First-principles data

zinc-blende GaAs, tungsten at the gallium position, charge 0, spin 1/2, about D2d symmetry, nucleus: As with 4 Ga at 2.45 to 2.46 Å, 4.7 Å from the atom with the most spin, mean of 4 alike by r2SCAN on HSE06 geometries (remark: the ground state is unsure; the isotropic part lacks core polarization; in a test radical the isotropic part was over 25% off the all-electron value) → A_iso(⁷⁵As) 5.21 MHz, ⁷⁵As dipolar hyperfine coupling A_dip (A∥ = A_iso + 2A_dip) 0.61 MHz